Simulation summary

scission of surface-bound SiCl(CH3)3 into surface-bound SiCl(CH3)2 and CH3 on Ir(111) | RPBE//rev-vdW-DF2 (remark: a lower path, on which other bonds change too, may exist; the reactant is unbound in this method, so this means little) | forward activation barrier from the adsorbed reactant: 1.53 eV
loss of one H atom from adsorbed CH2NH to the Mo(110) surface, leaving CHNH* and H* | r²SCAN+rVV10//rev-vdW-DF2 (remark: the same calculation in rev-vdW-DF2 missed its lab check) | forward activation barrier from the adsorbed reactant: 0.37 eV | apparent activation energy relative to the gas-phase reactant: -2.55 eV
splitting of chemisorbed CH3CHC into adsorbed CH2CHC and a hydrogen adatom on Al-terminated Al3Ti(110) | optB88-vdW//rev-vdW-DF2 (remark: the same calculation in rev-vdW-DF2 missed its lab check) | forward activation barrier from the adsorbed reactant: 1.31 eV
reaction CHNH* → CH* + NH* on Si/Ti-terminated C54-TiSi2(131) (axes a < b < c) | RPBE//rev-vdW-DF2 | forward activation barrier from the adsorbed reactant: 1.28 eV